## Ga-substituted m-phase Hf₀.₅Zr₀.₅O₂ (P21/c) with a Ga cation fraction of 6.25% and a compensating O-vacancy fraction of 1.56%, Hf₁₅Zr₁₅Ga₂O₆₃ SQS supercell, one configuration, matched to the polar phase's (001) plane at +1% biaxial strain, own lowest-energy orientation
r²SCAN+rVV10 results
⟨Z*⟩ of Ga: 3.50 e
⟨Z*⟩ of Hf: 5.14 e
⟨Z*⟩ of Zr: 5.24 e
⟨Z*⟩ of O: -2.58 e

## CH3C(CH3)NCH adsorbed on Si-terminated CoSi2(111)
r²SCAN+rVV10//rev-vdW-DF2 results
remark: the same calculation in rev-vdW-DF2 missed its lab check
E_form (ref. CH₄(g), NH₃(g), H₂(g)): 3.94 eV